Calculated properties

We ran transition-state theory on ωB97M-V//r²SCAN+rVV10 on the reaction O-H* + HfCl4 → O-HfCl3* + HCl at a full inhibitor layer of phenylphosphonic acid (bound by PhPO3H2 + OH* → PC6H5O3* + H* + H2O; 3.3 per nm²) on a-HfO₂ with an OH site density of 6.7 sites/nm² (10 Pa gas pressure, 1.19 nm² cell) (remark: not checked against measurements; an unconfirmed saddle; one patch of a glass that a learned potential made; with estimated vibrations) and found that its base-10 logarithm of the per-site net rate in s⁻¹ at 150 °C, assuming no competing reactions is -1.2, its base-10 logarithm of the per-site net rate in s⁻¹ at 250 °C, assuming no competing reactions is 0.3 and its base-10 logarithm of the per-site net rate in s⁻¹ at 350 °C, assuming no competing reactions is 0.0. When the reaction [C7H18NO2Si]* + Ru(tmm)(CO)3 → [C7H18NO2Si]Ru(tmm)(CO)2* + CO (Ru(tmm)(CO)3 = tricarbonyl(trimethylenemethane)ruthenium) at a full inhibitor layer of (3-aminopropyl)triethoxysilane (bound by APTES + H* → SiC7H18NO2* + C2H6O; 0.7 per nm²) on SiOCH, modeled as methylated amorphous SiO₂ with 2.8 Si-CH₃ and 1.4 OH per nm² (slab cell with a surface area of 1.45 nm²) is calculated with ωB97M-V//r²SCAN+rVV10 (remark: not checked against measurements; one patch of a glass that a learned potential made; the slab may have a lower form), the reaction energy to the adsorbed products, relative to the separated reactants is -0.06 eV and the overall energy change of reaction from isolated reactants to isolated products is 0.14 eV. We ran r²SCAN+rVV10 on the reaction [C4H9S]* + GaMe3 → Me* + [C4H9S]GaMe2 (GaMe3 = trimethylgallium) at a full inhibitor layer of butanethiol (bound by BuSH → C4H9S* + ½ H2; 5.6 per nm²), less one molecule per cell, on bare (100) face of TiN (slab cell with a surface area of 1.78 nm²) (remark: not checked against measurements; from a constrained structure, not a true saddle; the products lie above the transition state; the reference layer relaxed to a lower form; the top may be a constrained point on the way into the layer) and found that its apparent barrier (transition state vs. separated reactants) is 0.59 eV. We ran transition-state theory on r²SCAN+rVV10 on the reaction Ru(tmm)(CO)3 → Ru(tmm)(CO)2* + CO* (Ru(tmm)(CO)3 = tricarbonyl(trimethylenemethane)ruthenium) at a full inhibitor layer of phenol (bound by phenol → C6H5O* + ½ H2; 2.5 per nm²), less one molecule per cell, on bare Ru(0001) surface (10 Pa gas pressure, 1.57 nm² cell) (remark: not checked against measurements; the product can fall back, so it assumes a further step that takes 1 s; with estimated vibrations) and found that its base-10 logarithm of the per-site net rate in s⁻¹ at 150 °C, assuming no competing reactions is -2.5, its base-10 logarithm of the per-site net rate in s⁻¹ at 250 °C, assuming no competing reactions is -2.0 and its base-10 logarithm of the per-site net rate in s⁻¹ at 350 °C, assuming no competing reactions is -1.7.